Computed values

rev-vdW-DF2 predicts that solid Dy(hfac)3(C4H6N2)2 (C4H6N2 has SMILES Cn1ccnc1) (crystalline molecular solid, C2/c, 2 formula units per primitive unit cell, crystallographic disorder removed in the model) (remark: the volume may be wrong, to judge by measurements) has a density of 1.941 g/cm³, a lattice constant along the unique axis of 10.626 Å and a lowest optical phonon wavenumber at Γ of 13 cm-1.

r²SCAN+rVV10 gives Ga,P-codoped polar orthorhombic Hf0.5Zr0.5O2 (Pca2₁) with 6.25% Ga and 6.25% P on the cation sites (zero stress, one Hf14Zr14Ga2P2O64 special quasirandom structure (SQS)) a density of 7.739 g/cm³ and an effective polar phonon frequency of 293 cm-1.

rev-vdW-DF2 predicts that solid La(C12H19)3 (C12H19 has SMILES Cc1c(C)c(C)[c-](C(C)C)c1C) (4 formula units per primitive cell of the C2/c molecular crystal) has a density of 1.353 g/cm³ and a lattice constant along the unique axis of 10.200 Å.

r²SCAN+rVV10 gives polar orthorhombic (Pca21) Hf0.5Zr0.5O2 with La on 3.12% of the cation sites and H on 1.56% of the anion sites (stress-free, one quasi-random Zr16Hf15LaO63H cell) a density of 8.111 g/cm³ and an effective polar phonon frequency of 309 cm-1.

r²SCAN+rVV10 gives polar orthorhombic (Pca21) HfO2 with Y on 9.38% of the cation sites and V on 9.38% of the cation sites (stress-free, one quasi-random Hf26Y3V3O64 cell) a density of 9.369 g/cm³.

r²SCAN+rVV10 predicts that monoclinic (P21/c) ZrO2 with Y on 3.12% of the cation sites, Gd on 3.12% of the cation sites and compensating vacancies on 1.56% of the O sites (stress-free, one quasi-random Zr30YGdO63 cell) has a density of 5.824 g/cm³ and an effective polar phonon frequency of 345 cm-1.

r²SCAN+rVV10 gives tetragonal (P42/nmc) Hf0.5Zr0.5O2 with Ti on 12.5% of the cation sites (clamped to the polar phase's (001) plane at -2% biaxial strain, in its own lowest orientation, one quasi-random Hf14Zr14Ti4O64 cell) (remark: the tetragonal cell is distorted, and is tetragonal only on average) a density of 7.823 g/cm³ and an effective polar phonon frequency of 254 cm-1.

PBEsol gives site-exchange disorder in cubic cobalt disilicide (Fm-3m, #225) (LRO parameter η = 0.50 (η = 1 perfectly ordered, η = 0 random), spins initialized parallel) (remark: the lattice partly rebuilt itself on relaxing; a cell changed shape, which a film might not allow; not fully relaxed) a density of 4.86 g/cm³ and a volume change from the perfect crystal with as many sites (uncertain by 0.5 points or more) of 4.8 %.

PBEsol predicts that randomly placed Br atoms on Rh sites in Rh (Fm-3m) (5.8 per 100 lattice sites) has a density of 12.3 g/cm³ and a volume change from the perfect crystal with as many sites (uncertain by 0.5 points or more) of 2.3 %.

r²SCAN+rVV10 predicts that Al/H co-substituted polar orthorhombic ZrO2, Al at 3.12% of the cation sublattice and H at 1.56% of the anion sublattice (zero stress, one Zr31AlO63H special quasirandom structure (SQS)) has a density of 5.956 g/cm³ and an effective polar phonon frequency of 309 cm-1.

r²SCAN+rVV10 predicts that the P21/c monoclinic phase of HfO2 with Mg dopants on 6.25% of cation sites and Mo co-dopants on 6.25% (zero stress, one Hf28Mg2Mo2O64 special quasirandom structure (SQS)) has a density of 9.588 g/cm³ and an effective polar phonon frequency of 334 cm-1.